| Compound | Space group | System | Functional | Remark | Result |
|---|---|---|---|---|---|
| half-Heusler GaLiSi | - | - | DFT-PBEsol | doubtful: the gap is so narrow that the bands may be crossed or inverted | calculated energy gap 0.09 eV |
| NiMoP2 | P63/mmc | neutral P-on-Mo antisite, 32-atom cell | DFT-PBE | - | average DOS within approximately ±0.4 eV of the Fermi level 0.385 states/eV per atom |